Compound	Symmetry	Theory	Reciprocal of the direction-averaged inverse hole effective mass [m_0]	Median photon energy of the optical transitions [eV]
orthorhombic Ca2Pb4S3Se3	Pmmm	LAK	0.327	4.111